Simulation summary

inward diffusion of N at the Sc-terminated ScSi(010) surface, axes c < a < b, the most weakly bound atom of an adsorbed layer of 5.2 N atoms/nm² (3 per cell), with the others left on the surface, from its most stable site up to 2.15 Å deep to that 2.15 to 4.3 Å deep by r²SCAN+rVV10 on rescaled rev-vdW-DF2 geometries (remark: not checked against measurements; not the effective barrier, as the route passes a lower minimum that would trap the atom) => transition-state energy relative to the initial state, excluding zero-point energy 0.69 eV
uncovered Ni(111) surface, reaction H2O → OH* + H* (dissociative adsorption), 0.83 nm² cell by r²SCAN+rVV10 (remark: this method missed its lab check on barriers) => activation barrier relative to the adsorbed state 1.00 eV, E_TS − E(separated reactants) 0.41 eV, E_a,rev 1.65 eV